At the DFT-LDA level, Pca2₁ HfO2 with 6.25% Gd on cation sites, compensated by vacancies on 1.56% of O sites (film constrained in plane to the (111) net of the polar phase, biaxially strained by +3%, own lowest-energy orientation, alloy modeled by one Hf30Gd2O63 SQS) (remark: not checked against measurements) shows a total energy difference with respect to the Pca2_1 ferroelectric film of 0.0 meV per formula unit.

According to DFT (PBEsol), the antipolar Pbca phase of ZrO2 with uncompensated oxygen vacancies at 1.56% of the oxygen sites (coherent with the polar phase's (001) plane at +2% biaxial strain, in its own energetically preferred orientation, Zr32O63 simulation cell) (remark: not checked against measurements) has a total energy difference with respect to the Pca2_1 ferroelectric film of -17.0 meV per formula unit.

At the HSE06 on r2SCAN+rVV10 geometries level, Pca2₁ HfO2 with 6.25% Ba on cation sites, compensated by vacancies on 3.12% of O sites (film constrained in plane to the (001) net of the polar phase, biaxially strained by 0%, own lowest-energy orientation, alloy modeled by one Hf30Ba2O62 SQS) (remark: not checked against measurements) shows a total energy difference with respect to the Pca2_1 ferroelectric film of 0.0 meV per formula unit.

At the r2SCAN meta-GGA level, tetragonal (P42/nmc) ZrO2 with Sr on 6.25% of the cation sites and compensating vacancies on 3.12% of the O sites (clamped to the polar phase's (001) plane at 0% biaxial strain, in its own lowest orientation, one quasi-random Zr30Sr2O62 cell) (remark: the same calculation in r2SCAN+rVV10 missed its lab check; the tetragonal cell is distorted, and is tetragonal only on average) shows a total energy difference with respect to the Pca2_1 ferroelectric film of 0.5 meV per formula unit.